Simulation summary

Q: What does PBEsol give for rhombohedral ScGaN2 [R-3m] (remark: without LO-TO splitting)?
A: The highest optical phonon frequency at Γ is 660 cm-1.

Task: estimate the PBE result for monoclinic Ge2STe [Pm] ((100) in-plane biaxial strain of +1.6%).
Answer: m_e* 0.27 mₑ

Task: estimate the GFN1-xTB (tight binding) result for monoclinic In5P3As2 [Cm] (-1.5% [001] uniaxial strain).
Answer: mean atomic volume 27.0 Å^3/atom

Q: What does PBE+D3(BJ) give for Hf3ZrS3Se5 [P3m1] (+3.6% biaxial strain in the (0001) plane)?
A: The lattice parameter a is 3.810 Å, the unit-cell edge length c is 23.41 Å, the crystal density is 6.305 g cm⁻³, the nearest-neighbor distance averaged over all atoms is 2.634 Å, the shortest Se–X distance (X in the first shell) is 2.700 Å and the longest Se–neighbour distance in the first coordination sphere is 2.702 Å.

Q: What does PBEsol give for RuNiCuAl3 [P4mm]?
A: The electronic density of states near the Fermi level (within about 0.2 eV) is 0.379 states/eV per atom.

Task: estimate the PET-MAD-S 1.6+D3(BJ) (machine-learned potential) result for hexagonal Ga2TeSe [P63mc] (+3% biaxial strain in (0001), no Poisson relaxation).
Answer: lowest optical phonon frequency at Γ (imaginary shown as negative) 16.34 cm-1

Q: What does PBE+D4 give for rhombohedral bromide of Millon's base [R3m]?
A: The E_form is 0.38 eV/atom.
Experimentally, Hg2NBr (phase not stated) has a formation enthalpy of 15 kcal/mol.

Task: estimate the PBE result for Pt3Ni6Cu3C5 [P-62m].
Answer: lattice parameter a 8.398 Å and unit-cell edge length c 2.872 Å